We ran DFT (PBEsol) on trigonal Cs2PbF6 (space group P-3m1) and found that its CBM effective mass is 0.97 m0.
When tetragonal BaPdTe (space group I41md) is calculated with BEEF-vdW, the CBM effective mass is 0.13 m0.